α-cristobalite SiO2(101) with 4.9 single silanols per nm², band of the Hf-O stretch of OH bonded to Hf (mixed with the motion of the slab's own bonds; the highest in wavenumber of 3 such; one mode per cell) at the reacting site before the step Hf-O-H* + SiCl4 → Hf-O-SiCl3* + HCl (earlier: HfCl4 binds at O-H and loses Cl as HCl, then H2O replaces the grafted group's Cl with OH, releasing HCl (three times)), 1.6 nm² cell by r2SCAN+rVV10 (remark: such values missed their lab check in r2SCAN+rVV10; less sure, as it couples to atoms that were held) => harmonic frequency ω 702 cm⁻¹, harmonic vibrational frequency upon H-to-D isotopic substitution 677 cm⁻¹
4H-SiC, defect pair of a Sc-on-Si substitution and a C self-interstitial (Sc_Si–C_i), 4H polytype, charge +1, Cs symmetry, local vibrational mode: the only one, mainly a stretch of C-C by RPBE at r2SCAN's lattice => harmonic frequency ω 1689 cm⁻¹
Si, defect pair of C at an interstitial site and F at an interstitial site (C_i–F_i), charge 0, Cs symmetry, local vibrational mode: the 2nd highest of 3 by RPBE at r2SCAN's lattice => harmonic frequency calculated in the 64-atom host supercell with one k-point 837 cm⁻¹
monoclinic HfO2, defect pair of an In-on-Hf substitution and a N-on-O substitution (In_Hf–N_O), charge +4, at a 3-fold site of O, C1 symmetry, local vibrational mode: the 2nd highest of 3, mainly a stretch of O-N by r2SCAN meta-GGA (remark: its lab check passed, but had no case like this; the structure may be metastable in r2SCAN) => harmonic frequency ω 1173 cm⁻¹, localised-mode wavenumber in the harmonic approximation for ¹⁵N rather than ¹⁴N on the defect's N site 1148 cm⁻¹, harmonic vibrational frequency with ¹⁸O substituted for ¹⁶O at an O site 1.29 Å from the defect N atom 1151 cm⁻¹
alpha-Al2O3 in R-3c, defect pair of a C-on-O substitution and a Si-on-Al substitution (C_O–Si_Al), charge -3, C1 symmetry, local vibrational mode: the 2nd highest of 2 by HSE06 at r2SCAN's lattice (remark: its lab check passed, but had no case like this) => harmonic frequency ω 961 cm⁻¹
(0001) face of beta-Si3N4 carrying 6.0 NH2 sites and 6.0 NH sites per nm², band of the symmetric C-H stretch of CH3 bonded to Si (3 modes per cell) at the reacting site after the step N-H* + SiMe3Cl → N-SiMe3* + HCl, 1.5 nm² cell by rev-vdW-DF2 (remark: such values missed their lab check in r2SCAN+rVV10; the product may have lower forms) => harmonic band position averaged over modes with intensities as weights 2924 cm⁻¹
diamond-cubic Ge in Fd-3m, B on Ge's site next to interstitial H, at the measured lattice, charge 0, C3v symmetry, local vibrational mode: the 2nd highest of 4, 2-fold degenerate by DFT (PBEsol) => harmonic frequency calculated in the 64-atom host supercell with one k-point 595 cm⁻¹
AlN(10-10), with one F on each top Al and one H on each top N, band of the antisymmetric Al-N stretch of NH bonded to three Al (mixed with the skeletal bend at NH bonded to three Al; skeletal bend at Al bonded to F and three N; 7 modes per cell), 0.9 nm² cell by rev-vdW-DF2 => harmonic band position averaged over modes with intensities as weights 643 cm⁻¹